| Crystal | Symmetry | Case | Method | Remark | Relative energy E_rel (reference: R3m structure) [meV atom⁻¹] |
|---|---|---|---|---|---|
| 4H-CdI2 | P63mc | - | PBE+D3(BJ) | - | -1.31 |
| BaTiO3 (barium titanate) | Amm2, #38 | - | PBE | doubtful: it includes the strain energy of another functional's geometry | 0.55 |
| 4H-SiC | P63mc | started as P63mc | LDA | doubtful: it includes the strain energy of another functional's geometry | -0.10 |
| ordered Cd0.5Zn0.5Se | P3m1, #156 | - | r2SCAN | doubtful: it includes the strain energy of another functional's geometry | 2.30 |